Simulation summary

Compound; Space group; System; Method; Result
hexagonal FeGe; P6/mmm; +2.4% shear strain between [0001] and [1-100]; CHGNet 0.3.0 (machine-learned potential); "energy relative to the unstrained cell 0.050 meV/atom; shear stress 0.013 GPa"
MnFePtNi; P4mm; -1.6% biaxial strain in the (110) plane; MACE-MPA-0 (machine-learned potential); "energy relative to the unstrained cell 6.323 meV/atom; mean in-plane stress, positive in tension -4.886 GPa"
Zn2SnGeO6; R3; -1.5% biaxial strain in the (0001) plane; SevenNet-l3i5 (machine-learned potential); "energy relative to the unstrained cell 5.730 meV/atom; mean in-plane stress, positive in tension -5.719 GPa"
Fe7Ni; C2/m; +2% biaxial strain in the (001) plane; PET-OMat-S (machine-learned potential); "energy relative to the unstrained cell 8.937 meV/atom; mean in-plane stress, positive in tension 6.081 GPa"
Hg2Zn2SeTe3; Pm; -1% biaxial strain in the (001) plane; Stillinger-Weber (force field); "energy relative to the unstrained cell 1.403 meV/atom; mean in-plane stress, positive in tension -0.777 GPa"
Ga2Al2N2AsP; P2; +1.5% biaxial strain in the (001) plane; GGA-PBE; "energy relative to the unstrained cell 3.654 meV/atom; mean in-plane stress, positive in tension 2.369 GPa"
BiSb3Se2Te4; Cm, no. 8; +1.5% uniaxial strain along [010]; PET-MAD-S 1.6+D3(BJ) (machine-learned potential); "energy relative to the unstrained cell 1.004 meV/atom; uniaxial stress, positive in tension 0.671 GPa"
Hf2Ti2CN3; R3m; +1% biaxial strain in the (0001) plane; PET-OMat-S (machine-learned potential); "energy relative to the unstrained cell 3.306 meV/atom; mean in-plane stress, positive in tension 4.832 GPa"